Calculations on the (100) surface of MgNiGe in Pnma (ending in 2 Mg over Ni) with r²SCAN yield a work function of 3.43 eV.
Calculations on a (100)-oriented surface of CsCl-type TiCo (Co termination above Ti) with r²SCAN yield a work function of 4.28 eV.
With r²SCAN, we obtain for a (101)-oriented surface of tetragonal Ba2 O4 Ta1 in I4/mmm, No. 139 (half a plane of O termination above Ba) a work function of 1.72 eV.
Calculations on a (111)-oriented surface of cubic Al20 Cr2 Y1 in Fd-3m, No. 227 (Y termination above 3 Al) with r²SCAN yield a work function of 3.56 eV.
Calculations on a (061)-oriented surface of orthorhombic Al2 B2 Co3 in Cmmm, No. 65 (B termination above Co) with r²SCAN yield a work function of 4.81 eV.
With r²SCAN, we obtain for a (001)-oriented surface of orthorhombic Co3 Ga1 in Pmmn, No. 59 (CoGa termination above 2 Co) a work function of 4.80 eV.
Calculations on a (111)-oriented surface of cubic Ge1 Si64 in P-43m, No. 215 (16 Si termination above 15 Si) with r²SCAN yield a work function of 4.79 eV.
With r2SCAN+rVV10, we obtain for a (100)-oriented surface of monoclinic Se7 Sn5 in C2/m, No. 12 (Se (out of SnSe) termination above Sn and Se) a work function of 5.33 eV.
Calculations on a (101)-oriented surface of tetragonal B2 Ge1 Mn5 in I4/mcm, No. 140 (Mn termination above Ge) with r²SCAN yield a work function of 3.96 eV.
Calculations on a (10-11)-oriented surface of hexagonal Ga3 Ti5 in P63/mcm, No. 193 (Ga termination above Ti and Ti) with r²SCAN yield a work function of 4.16 eV.
With r²SCAN, we obtain for a (0001)-oriented surface of rhombohedral Au1 Ni2 Sn4 in R-3m, No. 166 (Sn termination above Ni) a work function of 4.09 eV.
Calculations on a (001)-oriented surface of tetragonal ordered Sr2Mg0.5Zn0.5 in P4/mmm, No. 123 (Sr termination above Mg) with r²SCAN yield a work function of 2.68 eV.
With r²SCAN, we obtain for the (100) surface of Mo3Pd2N in P4132 (ending in Mo over Pd) a work function of 4.32 eV.
Calculations on a (001)-oriented surface of orthorhombic Pd1 Si1 Y1 in Pmmn, No. 59 (Pd termination above Si) with r²SCAN yield a work function of 3.80 eV.
Calculations on a (100)-oriented surface of orthorhombic C2 Ni1 Y1 in Amm2, No. 38 (half a plane of Y termination above NiC2) with r²SCAN yield a work function of 3.15 eV.
With r²SCAN, we obtain for the (001) surface of Zr2As2TeSe in Imm2 (ending in Se over Zr) a work function of 6.08 eV.
Calculations on a (110)-oriented surface of tetragonal Au1 Mn2 in I4/mmm, No. 139 (Au1 Mn2 termination above Au1 Mn2) with r²SCAN yield a work function of 4.59 eV.
With r²SCAN, we obtain for a (131)-oriented surface of TiSi2-type TiGe2 (TiGe2 termination above TiGe2) a work function of 4.32 eV.
Calculations on the (10-11) surface of LaTiGe3 in P63/mmc (ending in half a plane of Ge over Ge) with r²SCAN yield a work function of 4.20 eV.
With r²SCAN, we obtain for a (010)-oriented surface of orthorhombic B4 Fe1 in Pnnm, No. 58 (B termination above B and B) a work function of 6.06 eV.
Calculations on a (101)-oriented surface of tetragonal Ba2 Sb1 in I4/mmm, No. 139 (Ba termination above Ba and Sb) with r2SCAN+rVV10 yield a work function of 2.23 eV.
With r2SCAN+rVV10, we obtain for the (101) surface of Ca2As in I4/mmm (ending in Ca over As) a work function of 2.26 eV.
Calculations on a (011)-oriented surface of orthorhombic La1 Rh5 Si2 in Immm, No. 71 (half a plane of La termination above Rh) with r²SCAN yield a work function of 3.27 eV.
With r²SCAN, we obtain for the (10-10) surface of Ti3O in P312 (ending in Ti6O over Ti6O2) a work function of 3.13 eV.